Formula & Space group & experiment & Method & Result \\
\hline
ordered Cd$_{0.8}$Zn$_{0.2}$Te & R3m & - & r2SCAN and r2SCAN+rVV10 & refractive index for light polarized perpendicular to the c axis 2.755; refractive index n$_c$ (E ∥ c) 2.763 \\
WMoSe$_3$S & P-6m2 & - & r2SCAN and r2SCAN+rVV10 & refractive index for light polarized perpendicular to the c axis 3.869; refractive index n$_c$ (E ∥ c) 2.506 \\
MoO$_3$ & Pc & MoO3 (Pnma): refractive index = 2.3 & r²SCAN & refractive index for light polarized at θ = 73° from z and φ = 0° from x 1.949; refractive index for light polarized at θ = 17° from z and φ = 180° from x 2.499; refractive index n$_b$ (E ∥ b) 2.554 \\
AsOF & P2$_1$ & - & r2SCAN and r2SCAN+rVV10 & refractive index for light polarized at θ = 75° from z and φ = 0° from x 1.623; refractive index n$_c$ (E ∥ c) 1.685; refractive index n$_b$ (E ∥ b) 1.778 \\
Ba$_3$GeO$_5$ & R3m & Ba3GeO5 (tetragonal): refractive index = 1.91 (at 589 nm, greatest principal value), refractive index = 1.9 (at 589 nm, least principal value) & r²SCAN & refractive index for light polarized perpendicular to the c axis 1.845; refractive index n$_c$ (E ∥ c) 1.839 \\
YCuTe$_2$ & P3m1 & - & r²SCAN & refractive index for light polarized perpendicular to the c axis 3.294; refractive index n$_c$ (E ∥ c) 3.266 \\
La$_3$SiO$_2$N$_3$ & Fmm2 & - & r²SCAN & index of refraction for a-polarized light 2.535; refractive index n$_b$ (E ∥ b) 2.502; refractive index n$_c$ (E ∥ c) 2.509 \\
NaH$_2$PO$_4$·2H$_2$O & P2$_1$2$_1$2$_1$ & refractive index = 1.4629 (single value), refractive index = 1.4629 (at 589 nm) & r²SCAN & index of refraction for a-polarized light 1.448; refractive index n$_b$ (E ∥ b) 1.472; refractive index n$_c$ (E ∥ c) 1.493 \\
Ba(OH)$_2$·H$_2$O & Pmc2$_1$ & - & r2SCAN and r2SCAN+rVV10 & index of refraction for a-polarized light 1.687; refractive index n$_b$ (E ∥ b) 1.647; refractive index n$_c$ (E ∥ c) 1.623 \\
defect chalcopyrite CdGa$_2$Se$_4$ & I-4 & - & r2SCAN and r2SCAN+rVV10 & refractive index for light polarized perpendicular to the c axis 2.572; refractive index n$_c$ (E ∥ c) 2.578 \\
Sr$_2$SnSeS$_3$ & Ama2 & - & r²SCAN & index of refraction for a-polarized light 2.209; refractive index n$_b$ (E ∥ b) 2.237; refractive index n$_c$ (E ∥ c) 2.260 \\
SrAg2SiSeS3 & P1 & - & r²SCAN & refractive index for light polarized at θ = 55° from z and φ = −32° from x 2.314; refractive index for light polarized at θ = 35° from z and φ = 150° from x 2.467; refractive index for light polarized at θ = 89° from z and φ = 58° from x 2.537 \\
AgScTe$_2$ & R3m & - & r²SCAN & refractive index for light polarized perpendicular to the c axis 3.331; refractive index n$_c$ (E ∥ c) 3.152 \\
KIO$_3$ & R3 & KIO3 (P1): refractive index = 1.8343 (at 589 nm, greatest principal value); KIO3 (monoclinic): refractive index = 1.828 (single crystal, at 589 nm, middle principal value) & r²SCAN & refractive index for light polarized perpendicular to the c axis 1.845; refractive index n$_c$ (E ∥ c) 1.725 \\
ordered Mg$_{0.5}$Hg$_{0.5}$Se & Pmn2$_1$ & - & r2SCAN and r2SCAN+rVV10 & index of refraction for a-polarized light 2.674; refractive index n$_b$ (E ∥ b) 2.558; refractive index n$_c$ (E ∥ c) 2.545 \\
W$_3$Te$_2$Se$_4$ & P-6m2 & - & r²SCAN & refractive index for light polarized perpendicular to the c axis 3.951; refractive index n$_c$ (E ∥ c) 2.450 \\
γ-Sr$_2$GeSe$_4$ & - & - & r2SCAN and r2SCAN+rVV10 & index of refraction for a-polarized light 2.349; refractive index n$_b$ (E ∥ b) 2.313; refractive index n$_c$ (E ∥ c) 2.393 \\
K$_2$HgSnSe$_4$ & I-42m & - & r²SCAN & refractive index for light polarized perpendicular to the c axis 2.268; refractive index n$_c$ (E ∥ c) 2.748 \\
10H-ZnS & P63mc & ZnS (phase not stated): refractive index = 2.356 (at 589 nm, in the basal plane); ZnS (wurtzite, P63mc): refractive index = 2.368 (at 589 nm, along c) & r²SCAN & refractive index for light polarized perpendicular to the c axis 2.328; refractive index n$_c$ (E ∥ c) 2.331 \\
GaGeAsSe & P3m1 & - & r2SCAN and r2SCAN+rVV10 & refractive index for light polarized perpendicular to the c axis 3.155; refractive index n$_c$ (E ∥ c) 2.739 \\
Ba$_2$As$_6$O$_{11}$ & P1 & - & r²SCAN & refractive index for light polarized at θ = 12° from z and φ = 81° from x 1.821; refractive index for light polarized at θ = 84° from z and φ = −40° from x 1.937; refractive index for light polarized at θ = 80° from z and φ = −131° from x 1.974 \\
BaCu$_2$SnSe$_4$ & Ama2 & - & r2SCAN and r2SCAN+rVV10 & index of refraction for a-polarized light 2.974; refractive index n$_b$ (E ∥ b) 2.761; refractive index n$_c$ (E ∥ c) 3.080 \\
AgGaSnSe$_4$ & I-4 & - & r²SCAN & refractive index for light polarized perpendicular to the c axis 2.740; refractive index n$_c$ (E ∥ c) 2.788 \\
Na$_3$Sr$_3$GaP$_4$ & P6$_3$mc & - & r2SCAN and r2SCAN+rVV10 & refractive index for light polarized perpendicular to the c axis 2.539; refractive index n$_c$ (E ∥ c) 2.649 \\